## Ag$_2$TaNbO$_6$ (R$\bar{3}$)
PW91 results
effective mass of electrons: 0.45 m_e

## YAl3Ga2N6 (P3m1), -2.4% biaxial strain in the (0001) plane
DFT (PBEsol) results
min. optical phonon freq. at Γ (imag. as negative): 72.16 cm^-1

## KLaTi$_2$O$_6$ (P4/mmm)
DFT (PBEsol) results
unit-cell parameter a: 5.521 Å
c-axis lattice parameter: 3.873 Å
density ρ: 5.201 g/cm3
average nearest-neighbor distance: 2.100 Å

## MgZn$_2$S$_3$ (P3m1)
HSE06@PBE results
calculated lowest direct bandgap: 3.512 eV

## TaNbRu$_2$ (I4/mmm)
PET-MAD-S 1.6 (machine-learned potential) results
remark: doubtful: it relaxed to a cell whose proportions differ from the given one's by over 8%
min. optical phonon freq. at Γ (imag. as negative): 155.6 cm^-1

## PtPdSi$_2$ (Pmn2$_1$)
DFT (r2SCAN) results
average volume per atom: 15 Å^3/atom

## BiSe (P6$_3$mc)
GFN1-xTB (tight binding) results
relative total energy (P$\bar{3}$m1 phase taken as zero): 446.6 meV per atom

## FeZnPBr (Pm)
DFT (PBE) results
total magnetic moment per atom: 0.0 μB per atom